First-principles data

Formula  Space group  Case  Functional  Remark  C_Q(⁴⁵Sc) [MHz]  Nuclear quadrupole coupling asymmetry η
monoclinic HfO2  -  Nb_Hf-Sc_Hf associate, charge +1, spin 1/2, about C1 symmetry, nucleus: Sc with 7 O at 2.12 to 2.28 Å, part of the defect, 2.19 Å from the atom with the most spin  HSE06  not checked against measurements  13.9  0.19
wurtzite AlN  P63mc  Sc on Al's site next to interstitial H, charge 0, spin 1/2, about Cs symmetry, nucleus: Sc with 1 H at 2.03 Å and 4 N at 2.05 to 2.11 Å, part of the defect, 2.03 Å from the atom with the most spin  HSE06  not checked against measurements; this charge is never the stable one  -16.0  0.81
anatase TiO2  I41/amd  Sc on Ti's site, charge 0, spin 1/2, about C2v symmetry, nucleus: Sc with 6 O at 2.03 to 2.24 Å, part of the defect, 2.24 Å from the atom with the most spin  HSE06  not checked against measurements; a lower, rearranged state exists  -13.2  0.59
4H-SiC  -  F_C-Sc_Si associate, 4H polytype, charge +1, spin 1/2, on the hexagonal site of C and the quasi-cubic site of Si, about Cs symmetry, nucleus: Sc with 4 C at 2.08 to 2.94 Å and 1 F at 2.12 Å, part of the defect, 3.0 Å from the atom with the most spin  HSE06  not checked against measurements  -15.8  0.33